We ran r2SCAN+rVV10 on AuCl2S2 [P-1] and found that its electrons per atom (filled shells, Au 5d) is 9.2, its band centre from the valence band top (filled shells, Au 5d) is -4.07 eV, its electrons per atom (filled shells, S 3p) is 4.1, its electrons per atom (filled shells, Cl 3p) is 5.4 and its band centre from the valence band top (filled shells, Cl 3p) is -2.85 eV.
We ran r2SCAN on MnPtZr2 [P4/mmm] and found that its volume is 19 Å³/atom.
We ran r2SCAN on AgCa6Mg [I4/mmm] and found that its mean interband ε2 from 800 to 2500 nm is 17.
When CoF6RbV [C2/c] is calculated with r2SCAN+U, the volume is 16 Å³/atom.
We ran r2SCAN on Y3Mg3N [Fd-3m] and found that its field gradient Vzz (Y) is -7.67 ×10²¹ V/m², its field gradient's asymmetry (Y) is 0.20, its field gradient Vzz (N) is -0.65 ×10²¹ V/m², its field gradient's asymmetry (N) is 0.00, its quadrupole coupling size (N) is 0.322 MHz and its highest NQR line (N) is 0.242 MHz.
We ran r2SCAN on Mo6V [R-3m] and found that its plasma frequency is 7.02 eV, its rms Fermi velocity is 7.57 ×10⁵ m/s, its resistivity times mean free path is 8.01 ×10⁻¹⁶ Ω m², its lowest plasma frequency is 6.99 eV, its highest plasma frequency is 7.07 eV and its resistivity times mean free path along best axis is 7.79 ×10⁻¹⁶ Ω m².
We ran r2SCAN+rVV10 on 1T-tantalum diselenide and found that its states at the Fermi level is 0.53 per eV per atom.
We ran r2SCAN on IrMo2Nb3 [Cmmm] and found that its permittivity at 633 nm (ε1) is -10 and its permittivity at 633 nm (ε2) is 40.